Relaxed structures from a DFT study of interstitial Cu at the Al core of the perfect 60° dislocation in AlAs (F-43m)

They can include metastable forms and reference structures, such as a clean host or a free molecule. Learned potentials proposed many of the starting structures, and made any amorphous part.

The defect in the dipole's cell (Al288As288Cu, charge +1), relaxed in r2SCAN:
577
Lattice="18.933 -19.7561 -0.9002 22.6942 19.7561 0.4501 0 0 16.0645" pbc="T T T"
As 24.819 -0.433 -0.271
As 23.022 -3.707 -0.019
Al 18.329 -2.874 -0.029
Al 25.326 -2.865 -0.017
As 20.884 -6.992 0.147
Al 23.191 -6.171 0.118
As 16.09 -3.748 0.068
As 30.348 -3.426 0.146
As 20.668 -16.871 0.213
Al 23.044 -16.037 0.208
As 23.206 -13.567 0.231
Al 25.566 -12.775 0.24
As 25.621 -10.28 0.213
Al 20.942 -9.455 0.213
Al 27.962 -9.445 0.244
As 27.969 -6.921 0.175
Al 16.268 -6.19 0.219
Al 30.3 -5.997 0.228
Al 16.139 -16.049 0.271
As 16.291 -13.596 0.331
Al 18.597 -12.747 0.265
As 18.636 -10.29 0.265
Al 14.072 -9.488 0.391
As 14.01 -7.062 0.398
Al 11.624 -3.012 0.428
Al 32.865 -2.735 0.397
As 11.117 -0.631 0.355
As 11.784 -10.305 0.518
Al 9.463 -6.377 0.628
As 40.481 -0.434 0.613
Al 35.972 0.438 0.643
As 7.142 -7.061 0.736
As 33.573 -0.364 0.712
As 9.45 -3.994 0.757
As 36.524 2.853 0.788
Al 5.171 -2.84 0.891
Al 34.491 7.042 0.905
Al 32.188 3.948 0.954
As 32.172 6.346 1.009
As 5.748 -0.427 1.085
Al 8.191 0.339 1.083
Al 1.228 0.452 1.055
As 8.857 2.758 1.132
As 29.924 3.119 1.066
Al 29.847 10.284 1.112
Al 11.358 3.458 1.245
As 11.331 6.008 1.226
Al 27.582 7.083 1.177
As 13.671 9.452 1.236
As 27.544 9.504 1.204
As 25.328 6.189 1.297
Al 13.66 6.926 1.293
As 20.685 9.445 1.326
Al 16.014 10.268 1.301
Al 22.993 10.289 1.299
As 23.049 12.749 1.331
As 16.092 12.761 1.302
Al 18.451 13.564 1.344
Al 25.358 13.609 1.29
As 16.248 2.842 1.421
Al 25.456 3.744 1.356
As 18.412 6.151 1.363
Al 20.722 6.98 1.355
As 18.662 16.028 1.407
As 25.54 16.063 1.372
Al 21.04 16.893 1.411
As 14.413 -0.528 1.521
As 23.216 2.859 1.455
Al 18.557 3.682 1.45
Al 16.656 0.388 1.625
As 21.356 -0.44 1.711
As 28.26 -0.362 1.725
Al 23.616 0.422 1.697
As 19.518 -3.714 2.001
As 26.618 -3.654 2.035
Al 21.796 -2.878 1.96
Al 30.245 0.926 2.006
As 24.402 -6.977 2.141
Al 19.705 -6.17 2.147
Al 14.916 -2.915 2.056
Al 28.952 -2.754 2.084
Al 19.558 -16.031 2.228
Al 22.057 -12.74 2.24
As 22.109 -10.272 2.223
Al 24.438 -9.456 2.212
As 17.425 -7.013 2.227
Al 26.725 -6.136 2.161
As 17.222 -16.897 2.268
As 19.728 -13.572 2.266
As 29.123 -10.326 2.27
Al 17.494 -9.461 2.278
As 31.466 -6.891 2.27
Al 15.194 -12.74 2.353
As 15.207 -10.303 2.385
Al 12.865 -6.266 2.423
Al 33.838 -6.156 2.38
As 12.739 -3.848 2.417
Al 10.634 -9.534 2.547
As 34.026 -3.639 2.454
Al 36.507 -2.843 2.507
As 10.605 -7.133 2.611
As 37.027 -0.43 2.65
Al 39.411 0.434 2.624
Al 6.055 -6.215 2.766
Al 8.448 -3.106 2.802
Al 32.644 0.7 2.758
Al 35.519 3.786 2.813
As 6.133 -3.782 2.876
As 33.227 3.063 2.935
As 35.594 6.21 2.894
Al 31.033 7.109 3.038
As 9.014 -0.733 3.106
As 2.301 -0.406 3.058
Al 4.686 0.444 3.09
As 5.247 2.874 3.114
Al 7.681 3.628 3.137
Al 28.773 3.911 3.102
As 30.999 9.515 3.1
As 7.789 6.122 3.154
As 28.74 6.317 3.168
Al 10.161 6.898 3.216
Al 12.504 10.325 3.223
Al 26.415 10.316 3.228
As 12.663 2.729 3.283
As 14.883 6.127 3.321
Al 24.175 7.009 3.311
As 17.199 9.442 3.313
As 24.129 9.46 3.3
Al 19.533 10.258 3.336
As 19.599 12.729 3.343
As 26.443 12.754 3.283
Al 13.131 0.263 3.43
As 26.607 2.909 3.366
Al 14.989 3.636 3.392
As 21.892 6.159 3.367
Al 17.215 6.955 3.36
Al 21.934 13.574 3.35
As 22.14 16.036 3.405
Al 24.486 16.921 3.394
As 19.766 2.858 3.48
Al 22.046 3.701 3.451
As 17.882 -0.442 3.678
As 24.818 -0.433 3.745
Al 20.15 0.411 3.681
Al 27.038 0.498 3.688
As 23.022 -3.707 3.998
Al 18.329 -2.874 3.987
Al 25.327 -2.865 4.001
Al 23.191 -6.171 4.135
As 16.09 -3.748 4.084
As 20.671 -16.865 4.229
Al 23.048 -16.034 4.224
As 23.208 -13.566 4.247
As 25.621 -10.279 4.229
Al 20.942 -9.455 4.229
As 20.884 -6.992 4.163
As 27.968 -6.921 4.192
Al 16.268 -6.19 4.235
As 30.342 -3.427 4.163
Al 16.139 -16.048 4.289
As 16.291 -13.596 4.347
Al 25.567 -12.774 4.256
Al 18.597 -12.747 4.282
As 18.636 -10.29 4.281
Al 27.962 -9.445 4.262
Al 30.296 -5.995 4.252
Al 14.072 -9.488 4.407
As 14.01 -7.062 4.415
Al 11.624 -3.012 4.444
As 11.117 -0.631 4.37
As 11.784 -10.304 4.534
Cu 35.275 -4.515 4.469
Al 32.849 -2.732 4.462
Al 9.463 -6.377 4.644
As 40.488 -0.41 4.631
As 33.574 -0.36 4.725
Al 35.967 0.445 4.666
As 7.142 -7.061 4.752
As 9.45 -3.994 4.773
As 36.523 2.857 4.804
Al 5.17 -2.84 4.908
Al 34.491 7.042 4.922
Al 32.187 3.949 4.971
As 32.172 6.347 5.025
As 5.747 -0.427 5.102
Al 8.19 0.339 5.099
Al 1.242 0.46 5.073
As 8.857 2.758 5.149
As 29.924 3.12 5.082
Al 29.847 10.284 5.129
As 11.33 6.009 5.243
Al 27.582 7.083 5.194
As 27.544 9.504 5.22
Al 11.359 3.457 5.261
As 25.328 6.189 5.314
Al 13.661 6.921 5.311
As 20.686 9.444 5.345
As 13.667 9.454 5.255
Al 16.025 10.202 5.325
Al 22.995 10.287 5.316
As 16.071 12.742 5.322
As 23.051 12.747 5.349
Al 25.36 13.609 5.307
As 16.248 2.841 5.437
Al 25.456 3.744 5.373
As 18.412 6.15 5.381
Al 20.722 6.978 5.372
Al 18.492 13.527 5.367
As 18.704 16.026 5.437
As 25.538 16.063 5.391
Al 21.132 16.92 5.434
As 14.413 -0.528 5.537
As 23.216 2.859 5.472
Al 18.557 3.681 5.467
Al 16.656 0.388 5.641
As 21.356 -0.439 5.727
As 28.26 -0.362 5.742
Al 23.617 0.422 5.714
As 19.518 -3.714 6.018
Al 21.796 -2.878 5.977
Al 30.244 0.928 6.021
As 26.619 -3.654 6.053
Al 14.916 -2.916 6.072
Al 28.953 -2.754 6.106
Al 19.558 -16.031 6.246
As 22.109 -10.272 6.239
Al 24.438 -9.456 6.228
As 17.425 -7.013 6.243
As 24.403 -6.977 6.158
Al 19.705 -6.169 6.164
Al 26.726 -6.136 6.18
As 17.222 -16.897 6.285
As 19.728 -13.572 6.283
Al 22.057 -12.74 6.256
As 29.122 -10.327 6.287
Al 17.494 -9.461 6.295
As 31.465 -6.894 6.287
Al 15.194 -12.74 6.369
As 15.207 -10.303 6.401
Al 12.864 -6.266 6.439
As 12.738 -3.848 6.434
Al 33.834 -6.165 6.459
As 34.014 -3.652 6.489
Al 10.634 -9.534 6.563
As 10.605 -7.133 6.627
Al 36.5 -2.846 6.567
As 37.026 -0.43 6.661
Al 39.411 0.433 6.655
Al 6.055 -6.215 6.783
Al 8.448 -3.106 6.819
Al 32.644 0.702 6.772
Al 35.519 3.786 6.832
As 6.134 -3.782 6.892
As 35.594 6.21 6.911
As 33.227 3.064 6.951
As 9.014 -0.733 7.123
As 2.3 -0.407 7.077
Al 4.685 0.444 7.108
As 5.246 2.874 7.131
Al 28.773 3.91 7.12
Al 31.033 7.109 7.055
As 30.999 9.515 7.116
Al 7.68 3.627 7.154
As 7.789 6.121 7.171
As 28.741 6.317 7.185
Al 10.161 6.898 7.235
Al 26.416 10.316 7.244
As 12.663 2.729 7.3
As 14.883 6.126 7.34
Al 24.175 7.009 7.327
As 17.199 9.44 7.349
As 24.129 9.46 7.317
Al 12.503 10.323 7.251
As 26.443 12.754 7.3
Al 13.13 0.263 7.446
As 26.607 2.908 7.383
Al 14.989 3.636 7.409
As 21.892 6.159 7.384
Al 17.215 6.953 7.379
Al 19.533 10.257 7.356
As 19.598 12.728 7.386
Al 21.932 13.574 7.366
As 22.137 16.035 7.446
Al 24.484 16.921 7.416
As 19.766 2.858 7.497
Al 22.046 3.701 7.467
As 17.882 -0.442 7.694
Al 20.15 0.411 7.697
Al 27.04 0.497 7.706
As 24.819 -0.433 7.762
As 23.022 -3.707 8.014
Al 18.329 -2.874 8.003
Al 25.327 -2.865 8.018
As 16.09 -3.748 8.1
As 20.668 -16.871 8.246
Al 23.044 -16.037 8.241
As 25.621 -10.28 8.245
Al 20.942 -9.455 8.245
As 20.884 -6.992 8.179
As 27.97 -6.921 8.209
Al 23.191 -6.171 8.151
As 30.355 -3.426 8.179
Al 16.139 -16.048 8.307
As 23.206 -13.567 8.263
Al 25.566 -12.775 8.273
Al 18.597 -12.747 8.298
As 18.637 -10.289 8.298
Al 27.962 -9.445 8.28
Al 16.268 -6.19 8.251
Al 30.302 -5.997 8.276
As 16.292 -13.596 8.364
Al 14.072 -9.488 8.424
As 14.01 -7.062 8.431
As 11.117 -0.631 8.387
Al 11.624 -3.012 8.46
Al 32.867 -2.739 8.526
As 11.784 -10.305 8.55
Al 9.463 -6.377 8.66
As 33.574 -0.358 8.738
As 40.48 -0.434 8.65
Al 35.972 0.441 8.687
As 7.142 -7.061 8.769
As 9.45 -3.994 8.79
As 36.524 2.855 8.82
Al 5.17 -2.841 8.924
Al 34.491 7.042 8.939
Al 32.188 3.948 8.987
As 32.172 6.346 9.041
As 5.747 -0.427 9.119
Al 8.19 0.339 9.116
Al 1.228 0.452 9.091
As 29.926 3.117 9.098
Al 29.847 10.284 9.145
As 8.856 2.757 9.165
Al 27.582 7.083 9.21
As 27.544 9.504 9.237
Al 11.358 3.457 9.278
As 11.33 6.008 9.26
As 25.328 6.189 9.33
Al 13.66 6.925 9.328
As 13.671 9.451 9.273
Al 16.014 10.266 9.346
Al 22.993 10.289 9.333
As 16.091 12.759 9.349
Al 25.358 13.609 9.323
Al 25.456 3.744 9.389
As 18.412 6.151 9.399
Al 20.722 6.979 9.389
As 20.685 9.444 9.365
As 23.049 12.749 9.367
Al 18.45 13.563 9.392
As 25.539 16.062 9.41
As 16.248 2.841 9.454
As 23.216 2.859 9.488
Al 18.557 3.681 9.483
As 18.66 16.027 9.456
Al 21.039 16.893 9.46
As 14.413 -0.528 9.553
As 21.356 -0.439 9.743
Al 16.656 0.388 9.658
Al 23.617 0.422 9.73
As 28.264 -0.364 9.758
As 19.518 -3.714 10.034
Al 21.796 -2.878 9.993
Al 30.247 0.926 10.043
As 26.622 -3.655 10.067
Al 14.916 -2.916 10.089
Al 28.96 -2.758 10.123
Al 24.438 -9.456 10.244
As 24.402 -6.977 10.174
Al 19.705 -6.169 10.18
Al 26.726 -6.136 10.196
As 17.222 -16.901 10.301
Al 19.556 -16.032 10.262
As 19.728 -13.574 10.299
Al 22.057 -12.741 10.272
As 22.109 -10.273 10.255
As 29.123 -10.327 10.303
Al 17.494 -9.461 10.311
As 17.424 -7.013 10.259
As 31.479 -6.892 10.305
Al 15.194 -12.74 10.386
As 15.207 -10.303 10.417
Al 33.857 -6.144 10.45
As 12.739 -3.848 10.45
Al 12.864 -6.266 10.456
As 34.036 -3.661 10.499
Al 10.634 -9.534 10.579
As 10.605 -7.133 10.643
Al 36.472 -2.861 10.565
As 37.028 -0.441 10.68
Al 39.406 0.428 10.666
Al 6.054 -6.215 10.799
Al 8.448 -3.106 10.835
Al 32.648 0.699 10.794
Al 35.521 3.785 10.848
As 6.134 -3.782 10.909
As 35.594 6.209 10.927
As 33.228 3.063 10.967
As 9.014 -0.733 11.139
As 2.298 -0.409 11.093
Al 4.682 0.443 11.123
As 5.245 2.873 11.147
Al 28.774 3.909 11.135
Al 31.034 7.109 11.071
As 30.999 9.515 11.132
Al 7.679 3.627 11.17
As 7.788 6.121 11.187
As 28.741 6.316 11.2
As 12.663 2.729 11.316
Al 10.161 6.899 11.25
Al 24.174 7.01 11.343
As 24.128 9.461 11.333
Al 12.504 10.327 11.263
Al 26.415 10.316 11.261
As 26.443 12.754 11.316
As 26.608 2.908 11.398
Al 14.989 3.638 11.425
As 14.883 6.127 11.355
As 21.891 6.159 11.401
Al 17.213 6.962 11.394
As 17.194 9.444 11.356
Al 19.524 10.266 11.371
As 19.594 12.735 11.392
Al 21.926 13.58 11.383
Al 24.474 16.919 11.431
Al 13.13 0.263 11.462
As 19.766 2.859 11.513
Al 22.045 3.702 11.483
As 22.133 16.039 11.453
As 17.882 -0.442 11.71
Al 20.15 0.411 11.713
Al 27.04 0.496 11.72
As 24.819 -0.433 11.777
As 23.023 -3.707 12.03
Al 18.329 -2.874 12.019
Al 25.328 -2.865 12.032
As 16.09 -3.748 12.116
As 20.884 -6.992 12.195
As 27.971 -6.921 12.224
Al 23.191 -6.171 12.167
As 30.355 -3.425 12.196
As 20.668 -16.873 12.262
Al 16.139 -16.05 12.321
Al 23.043 -16.037 12.257
As 23.206 -13.568 12.279
Al 25.566 -12.775 12.288
Al 18.597 -12.747 12.314
As 18.636 -10.29 12.314
As 25.621 -10.28 12.261
Al 20.942 -9.455 12.261
Al 27.961 -9.445 12.294
Al 16.267 -6.19 12.267
Al 30.303 -5.995 12.284
As 16.292 -13.596 12.38
Al 14.071 -9.488 12.44
As 14.01 -7.062 12.447
As 11.117 -0.631 12.403
Al 11.625 -3.012 12.476
Al 32.889 -2.759 12.496
As 11.784 -10.305 12.566
Al 9.463 -6.377 12.676
As 40.479 -0.436 12.664
Al 35.969 0.438 12.698
As 7.142 -7.061 12.785
As 9.45 -3.994 12.806
As 33.576 -0.366 12.757
As 36.524 2.854 12.836
Al 5.168 -2.841 12.94
Al 32.189 3.946 13.003
Al 34.491 7.041 12.954
As 5.746 -0.427 13.135
Al 8.189 0.339 13.132
Al 1.225 0.45 13.105
As 29.926 3.117 13.114
As 32.172 6.345 13.058
As 8.856 2.757 13.181
Al 27.582 7.083 13.226
Al 29.847 10.284 13.161
Al 11.358 3.458 13.294
As 11.331 6.008 13.275
As 25.328 6.189 13.346
Al 13.66 6.928 13.343
As 13.672 9.452 13.287
As 27.544 9.504 13.252
Al 22.991 10.29 13.349
Al 25.356 13.61 13.339
Al 25.456 3.744 13.404
As 18.411 6.152 13.413
Al 20.72 6.982 13.404
As 20.683 9.447 13.377
Al 16.017 10.271 13.355
As 23.048 12.749 13.381
As 16.089 12.761 13.358
Al 18.448 13.567 13.4
As 25.538 16.063 13.423
As 16.248 2.842 13.47
As 23.216 2.859 13.504
Al 18.556 3.683 13.499
As 18.656 16.032 13.463
Al 21.036 16.888 13.468
As 14.413 -0.528 13.569
Al 16.655 0.389 13.674
Al 23.617 0.422 13.745
As 21.356 -0.44 13.759
As 28.262 -0.363 13.773
As 19.518 -3.714 14.05
Al 21.796 -2.878 14.008
As 26.619 -3.655 14.083
Al 14.916 -2.915 14.105
Al 28.955 -2.757 14.128
Al 30.248 0.923 14.051
As 24.402 -6.977 14.189
Al 19.705 -6.17 14.196
Al 26.726 -6.137 14.209
As 17.222 -16.9 14.316
Al 19.556 -16.032 14.277
As 19.728 -13.574 14.315
Al 22.057 -12.741 14.288
As 22.109 -10.273 14.271
As 29.123 -10.326 14.318
Al 17.493 -9.461 14.327
Al 24.438 -9.456 14.26
As 17.424 -7.013 14.275
As 31.478 -6.892 14.318
Al 15.194 -12.74 14.401
As 15.207 -10.304 14.433
Al 12.864 -6.266 14.472
Al 33.856 -6.144 14.455
As 12.739 -3.848 14.466
As 34.036 -3.661 14.508
Al 10.634 -9.534 14.595
Al 36.472 -2.861 14.571
As 10.605 -7.133 14.659
As 37.028 -0.442 14.694
Al 39.406 0.428 14.677
Al 6.055 -6.215 14.815
Al 32.65 0.696 14.802
As 6.134 -3.782 14.924
Al 8.448 -3.106 14.851
Al 35.52 3.784 14.863
As 35.594 6.208 14.943
As 33.228 3.061 14.985
As 2.298 -0.409 15.107
Al 4.682 0.443 15.139
Al 31.033 7.109 15.086
As 30.999 9.515 15.148
As 9.015 -0.733 15.155
As 5.245 2.873 15.162
Al 7.679 3.627 15.186
Al 28.774 3.909 15.15
As 7.788 6.121 15.203
As 28.741 6.316 15.216
As 12.663 2.729 15.332
Al 10.161 6.899 15.265
As 24.128 9.461 15.348
Al 12.504 10.328 15.274
Al 26.415 10.316 15.276
As 26.443 12.754 15.331
As 26.607 2.908 15.414
Al 14.989 3.638 15.44
As 14.883 6.128 15.37
As 21.891 6.159 15.415
Al 17.213 6.963 15.409
Al 24.174 7.01 15.359
As 17.194 9.444 15.369
Al 19.524 10.266 15.385
As 19.595 12.736 15.402
Al 21.926 13.581 15.398
Al 24.475 16.919 15.444
Al 13.13 0.263 15.478
As 19.766 2.859 15.528
Al 22.046 3.702 15.499
As 22.134 16.039 15.464
As 17.882 -0.442 15.726
Al 20.15 0.411 15.729
Al 27.039 0.497 15.735
